Simulation summary

Crystal & Symmetry & System & Method & Remark & Electron effective mass m* [mₑ] & experiment \\
\hline
BaSrCl4 & P4/mmm & - & HSE06 hybrid DFT & - & 0.48 & - \\
C$_{10}$H$_6$S$_2$ & P$\bar{1}$ & lattice parameters set to C$_{10}$H$_6$Se$_2$ values & r²SCAN+D3(BJ)-ATM & - & 1.76 & - \\
K2NiF4-type Ca2GeO4 & I4/mmm & -0.75% biaxial strain in the (001) plane & TASK & - & 0.49 & - \\
PbSnS$_2$ & Amm2 & -1% (001) biaxial strain & TASK & - & 0.23 & - \\
CdBe$_7$S$_5$Se$_3$ & P3m1 & - & WC & - & 0.50 & - \\
LiCuZnHfS$_4$ & P222 & +2% [010] uniaxial strain, lateral dimensions fixed & r2SCAN meta-GGA & - & 0.53 & - \\
C$_7$H$_9$NO$_2$S & P1 & -0.75% (100) biaxial strain & rVV10 & doubtful: the cell isn't fully relaxed & 1.85 & - \\
RbInI$_4$O$_{12}$ & C2 & +1% (001) biaxial strain & DFT (PBEsol) & - & 1.67 & - \\
Sc4Sb2Se9 & Cm & - & MS-PBEl & doubtful & 0.89 & - \\
ordered PbSe$_{0.5}$Te$_{0.5}$ & Cm & - & HSE06 hybrid DFT & - & 0.19 & - \\
LiCd2InTe4 & I-42m & - & PBEsol+D3(BJ) & - & 0.12 & - \\
Mg$_2$Al$_2$MnS$_6$ & C2/m & - & PBEsol+SOC & - & 0.69 & - \\
Ca2Ta2O7 & Fd-3m & - & DFT (PBEsol) & - & 0.69 & - \\
Cd4SSe3 & Pmm2 & - & TASK & - & 0.16 & - \\
Ga$_2$Al$_5$P$_7$ & R3m & - & r2SCAN meta-GGA & - & 0.35 & - \\
K$_3$Mg$_2$F$_7$ & I4/mmm & -3% (001) biaxial strain & HLE17 & - & 0.65 & - \\
BP & P6$_3$/mmc & -0.75% (0001) biaxial strain & HLE17 & doubtful & 0.32 & unstrained BP (zincblende, F-43m): electron mass = 0.67 m_e (300 K) \\
C₅H₅ClIAs & P2₁/m & at 3 GPa & TASK & doubtful & 1.36 & - \\
C$_4$H$_8$N$_{12}$O$_6$ & P2$_1$/c & - & rVV10 & - & 3.32 & - \\
C$_{12}$H$_{10}$Cl$_2$ZnN$_2$O$_4$ & P$\bar{1}$ & - & r²SCAN+D3(BJ) & - & 2.49 & - \\
SnO$_2$ & Ama2 & - & PBEsol+D3(BJ) & - & 0.46 & SnO2 (P42/mnm): electron mass = 0.3 m_e (density-of-states) \\
Cs2NaLi2Br5 & P1 & P1 order & DFT-LDA & - & 0.34 & - \\
LiAuBr2 & R-3m & - & mBEEF & - & 0.47 & - \\
LiCdI$_3$ & C2/m & - & r²SCAN+D3(BJ) & - & 0.37 & - \\
LaY$_4$LuO$_9$ & Cm & - & DFT (PBEsol) & - & 1.05 & - \\
Cs3MoO3H3 & R3 & on the lattice of Cs3MoO3F3 & AM05 & - & 1.04 & - \\
Sc6WO12 & R-3 & at 1.5 GPa & LAK & doubtful & 4.85 & - \\
SbCl$_5$ & P2$_1$/c & - & vdW-DF-cx & - & 0.99 & - \\
Be$_3$CdHg$_3$S$_7$ & R3m & [0001] axis strained uniaxially by -1% & r2SCAN meta-GGA & - & 0.16 & - \\
HfSi3C4 & Amm2 & - & DFT (PBEsol) & - & 0.44 & - \\
Mg2SiTe4 & I-42m & - & r2SCAN meta-GGA & - & 0.64 & - \\
C$_6$H$_8$Cl$_2$N$_2$Pt & P2/c & - & DFT (PBEsol) & - & 1.59 & - \\